DFT results

| Crystal | Symmetry | System | Theory | Result |
|---|---|---|---|---|
| (010) monoclinic Bi2NiMnO6 surface | P21/c | terminated by O over O and Bi | r²SCAN+U | outer atoms move out from slab middle (O) -0.40 Å |
| PdSe2 | C2/c | (110) surface, ending in half a plane of Pd over Se | DFT (r2SCAN) | outer atoms move out from slab middle (Pd) -1.31 Å |